Computed values

Formula & Space group & System & Theory & Remark & Mass-weighted lattice relaxation ΔQ between the 0 and -1 charge states [amu^½ Å] & Maximum displacement of any atom between the q = 0 and q = -1 geometries [angstrom] \\
\hline
monoclinic HfO2 & P21/c & Cd on Hf's site, net spin 0 μB at charge 0 and 1 μB at charge -1 & DFT-r2SCAN & one charge is never the lowest (negative U) & 4.87 & 0.74 \\